{"compound": "amorphous SiO2 covered by Mo3Au", "method": "r²SCAN with HSE06 band edges", "remark": "a learned potential made the glass; doubtful", "hole barrier height [eV]": 4.999}